DFT results

[PBEsol] Bi₄O₄TeS (Cmmm, #65) (remark: doubtful: it relaxed to a cell whose proportions differ from the given one's by over 8%): volume per atom = 18.7 Å³ per atom
[PBEsol+D3] aluminum monosulfide (Pnnm, #58): calculated bandgap = 1.68 eV
[vdW-DF3-opt2] CuGaAl (F-43m): formation enthalpy = -0.15 eV atom⁻¹
[r2SCAN0] FrGaO₂ (I4̄2d, #122), cell parameters taken from FrInO₂ (remark: doubtful): calculated minimum direct band gap = 4.470 eV